Compound	Symmetry	Method	Cell volume per atom [Å^3/atom]
ZnNaGe	P6$_3$/mmc, hexagonal	DFT-r2SCAN	19
Al$_9$Ni$_2$Zr$_3$Si$_2$	I4/mmm, tetragonal	DFT-r2SCAN	16
GeSiS4	I222	r2SCAN+rVV10	25
TcCrLaSrO$_6$	R3, rhombohedral	DFT-r2SCAN	12
FeSb$_3$O$_8$	Amm2, orthorhombic	r2SCAN+U	12
BeZnSe$_2$	I-42d, tetragonal	HSEsol	19
GaAsSe	P2$_1$3, cubic	DFT-PBE	22
CuMn$_2$RbAs$_2$	P4/nmm, tetragonal	r2SCAN+rVV10	21
Cr$_3$NiO$_6$	R3, rhombohedral	r2SCAN+U	10
PdBaF$_6$	R-3m, rhombohedral	DFT-r2SCAN	14
Na2HgSn	F-43m	DFT-r2SCAN	24
CoK$_2$I$_4$	P-42$_1$c, tetragonal	DFT-r2SCAN	48